Simulation summary

HSE06 ΔSCF on r2SCAN+rVV10 geometries run on hydroxylated β-Ga2O3(010), with 5.8 terminal OH and 5.8 bridging OH per nm², Ti atom (in C6H18N3Ti; bonded to 3 N, and to 3 O of the surface) of the adsorbed product of the step O-H* + Ti(NMe2)4 → O-Ti(NMe2)3* + HNMe2, coverage 0.73 per nm² (remark: not checked against measurements; the product may have lower forms; less sure for a transition metal in a compound) finished: core-level Ti 2p3/2 binding-energy shift (relative to Ti bonded to 4 N in gaseous Ti(NMe2)4) = 1.12 eV
DFT (r2SCAN) run on zinc-blende ZnSe in F-43m, Se on Zn's site, charge +2 (remark: such values missed their lab check, which had only other elements) finished: initial-state chemical shift of the selenium 3d binding energy for one atom 0.0 Å from the centre of the defect, referenced to the perfect lattice = 3.79 eV, initial-state ΔE_B(Se 3d) w.r.t. perfect crystal (avg. of 3 atoms at r = 2.6 Å from defect center, lower-valued of 2 site types at this r) = 1.51 eV, Se 3d BE shift vs. defect-free bulk in the initial-state approximation (single atom 2.6 Å from the defect centre, higher-valued of 2 environments at this distance) = 1.61 eV, ΔE_B(Zn 2p) relative to the perfect crystal (initial state, mean of 11 atoms 4.1 Å from the defect centre) = 0.76 eV